DFT results

B3LYP-D4/C-PCM gives the transition state in the aqueous cleavage of the Si-Ge bond of SiH(GeH3)2-GeH3 (a cluster model of SiGe) by HF with H3O⁺ (3 further explicit waters, etchant at 1 mol/L, its parts already together, direct path with no adduct; at this point: Si-F forms, Si-Ge breaks and 3 H transfers) a Si-Ge distance (bond to the leaving group) of 3.262 Å, a magnitude of the imaginary frequency of 41 cm-1, a Si-F distance (forming bond) of 1.694 Å and an angle between the forming bond and the bond to the leaving group of 165 degrees.